Computed values

Task: estimate the r2SCAN result for a (3 3 1) slab of LiMgPtAl intermetallic [F4̄3m].
Answer: surface formation energy 1.2 J m⁻²

Q: What does r2SCAN give for rock salt niobium monocarbide [Fm3̄m]?
A: The mass per unit volume is 7.74 g/cc, the E_coh per atom is 7.65 eV atom⁻¹ and the density of states at the Fermi level is 0.35 per eV per atom.
When it is measured, the density is 7.85 g/cm³ (NaCl type, X-ray density) and the cohesive energy is 384 kcal/mol.

Q: What does HSE06 give for AuAsO₄ [C2/c]?
A: The calculated bandgap is 3.7 eV.

Q: What does r²SCAN+rVV10 give for a (1 0 0) slab of lead titanium oxide Pb₂Ti₃O₈ [C2/m]?
A: The surface formation energy is 0.3 J m⁻².

Task: estimate the r2SCAN result for the manganese gallium germanide MnGaGe [P4/nmm].
Answer: shear modulus 43 GPa and Young's modulus 108 GPa

Q: What does r²SCAN+rVV10 give for La₅RhBi₂ intermetallic [Pnma]?
A: The shear modulus is 22 GPa and the Young's modulus is 58 GPa.

Task: estimate the r²SCAN+rVV10 result for a (1 1 3̄) slab of zirconium nickel germanide ZrNi₃Ge₂ [C2/m] (spin-unpolarized).
Answer: surface formation energy 1.9 J m⁻²

Q: What does r2SCAN give for the strontium palladium ruthenium oxide Sr₈Pd₂₃RuO₃₂ [I4̄m2] (remark: the magnetic order is undecided)?
A: The net magnetic moment μ is 0.0 μB/atom.

Q: What does r2SCAN give for bilayer ruthenate Ca₃Ru₂O₇?
A: The average volume per atom is 12 Å^3/atom.

Task: estimate the r²SCAN+rVV10 result for CsLu3Cu2Te6 [P-3m1].
Answer: average volume per atom 30 Å^3/atom

Q: What does r2SCAN give for the (110) surface of LaPd2B2C [I4/mmm]?
A: The vacuum work function is 3.6 eV.

Task: estimate the r²SCAN+rVV10 result for zinc blende copper(I) chloride.
Answer: ΔHf -0.6 eV atom⁻¹
When it is measured, the formation enthalpy is -134.7 kJ/mol (zincblende, 298 K).